First-principles data

rutile TiO2 (P42/mnm, no. 136), Rh substituting for Ti (Rh_Ti), charge +1, spin 1, about Cs symmetry, nucleus: O with 2 Ti at 1.95 to 1.96 Å and 1 Rh at 1.99 Å, 1.99 Å from the atom with the most spin by DFT-HSE06 → principal ¹⁷O hyperfine value (smallest in size) 0.59 MHz, principal ¹⁷O hyperfine value (middle in size) -5.52 MHz, principal ¹⁷O hyperfine value (largest in size) 6.38 MHz, core-polarization part of the isotropic ¹⁷O hyperfine coupling 3.78 MHz
MoP (P-6m2), Li on Mo's site, rich limits set by the pure elements or spontaneous vacancies, ignoring other compounds by RPBE on r2SCAN geometries (remark: not checked against measurements) → solution energy (Mo-rich, Li from bulk Li) 1.03 eV, solution energy (P-rich, Li from bulk Li) -0.23 eV
amorphous Ga-Zn-O with Ga:Zn = 5:1, Ga atom (bonded to 6 O; 3.55 Å from the defect) at interstitial H (charge +1; as a hydroxyl; nearest metals Ga at 2.5 Å, Ga at 2.6 Å, Ga at 3.1 Å, Ga at 3.4 Å and Ga at 3.5 Å) by DFT-r2SCAN (remark: not checked against measurements; a learned potential made the glass; without the cell's charged background, about 0.2 eV higher per unit of positive charge; with the core hole its sign may differ) → initial-state Ga 1s binding-energy shift (relative to its element's mean in the defect-free film) 0.07 eV, initial-state Ga 1s binding-energy shift (relative to the same atom without the defect) 0.03 eV
reaction NH* + O* → OH* + N* on Al-terminated D023-ZrAl3(110) by harmonic transition-state theory on r2SCAN+rVV10//rev-vdW-DF2 (remark: the same calculation in rev-vdW-DF2 missed its lab check on barriers) → log10 of the forward rate constant in s⁻¹ (200 °C, per site at unit coverages) -1.7, log10 of the forward rate constant in s⁻¹ (300 °C, per site at unit coverages) 0.8, log10 of the forward rate constant in s⁻¹ (400 °C, per site at unit coverages) 2.6, log10 of the backward rate constant in s⁻¹ (300 °C, per site at unit coverages) 6.2